DFT results

Within HSE06 on r²SCAN geometries, Sc on Si's site at the Si core of the 30° Shockley partial in SiC in F-43m (Burgers vector 1/6⟨112⟩, line along ⟨110⟩, glide plane (111), core structure: glide set, with its core atoms paired along the line, one defect per 12.3 Å of line) (remark: the same calculation in r2SCAN missed its lab check in Si) is found to have a binding energy to the dislocation (positive if they attract, Fermi level 0.77 eV above the valence band) of 2.48 eV and a binding energy to the dislocation (positive if they attract, Fermi level 2.23 eV above the valence band) of 1.17 eV.